{"formula": "Li₂OsVO₆", "sg": "R3, #146", "xc": "r²SCAN", "mass density [g/cm3]": 6.14, "decomposition energy ΔEd (compound minus competing phases) [meV/atom]": 64, "atomisation energy per atom [eV per atom]": 5.27}
{"formula": "TlSr2I5", "sg": "I4cm", "xc": "GGA-PBE", "calculated minimum vertical gap between the valence and conduction bands [eV]": 3.00}
{"formula": "EuPtIn₂", "sg": "Cmcm, #63", "xc": "r²SCAN", "mean atomic volume [Å³/atom]": 23.5}
{"formula": "Be₃Co₂O₅", "sg": "Cc, #9", "xc": "r2SCAN+U", "calculated Eg [eV]": 3.43}
{"formula": "GeF₄", "sg": "I4̄3m, #217", "xc": "r2SCAN+D4", "magnetic moment [Bohr magnetons per atom]": 0.00}
{"formula": "Na₂CuCl₄", "sg": "C2/m, #12", "xc": "r²SCAN", "heat of formation [eV per atom]": -1.51}
{"formula": "AgBa₂InO₄", "sg": "P4/mmm, #123", "xc": "r²SCAN", "magnetic moment [Bohr magnetons per atom]": 0.00}
{"formula": "Ge₂H₆ICl", "sg": "Cm, #8", "xc": "rev-vdW-DF2", "calculated Eg [eV]": 3.40}